DFT results

## Ta$_2$P$_3$ [P-6m2, no. 187]
HSE results
density of electronic states g(E) within roughly 0.2 eV on either side of the Fermi level: 0.489 states/eV per atom

## Zn$_3$Al [C2/m, no. 12], ε$_{biax}$ = +1% in the (010) plane
SevenNet-0 (machine-learned potential) results
V/N: 15.5 Å³/atom

## BeGa2SiN4 [I-42m]
sX-LDA results
calculated band gap E$_g$: 4.42 eV

## ordered AlAgSe$_{1.5}$S$_{0.5}$ [Cm, no. 8], under an applied pressure of 2 GPa
GGA-PBEsol results
remark: without LO-TO splitting
top zone-centre optical mode: 390 cm^-1

## ordered Mg$_{0.5}$Cd$_{0.25}$Zn$_{0.25}$Te [P3m1, no. 156]
GGA-PBEsol results
V/N: 32.2 Å³/atom

## Sc$_2$Co$_2$Al [Immm, no. 71]
MACE-MPA-0 (machine-learned potential) results
ΔH$_f$: -0.48 eV/atom

## V$_5$Ge [Cmmm, no. 65], under an applied pressure of 15 GPa
MACE-MPA-0 (machine-learned potential) results
V/N: 12.4 Å³/atom

## Au2AgGa [P4/mmm], on the lattice of Pd2AgGa
r²SCAN results
average nearest-neighbor distance ⟨d$_{NN}$⟩: 2.687 angstrom
average Au-site bond length (13 nearest neighbors): 2.833 angstrom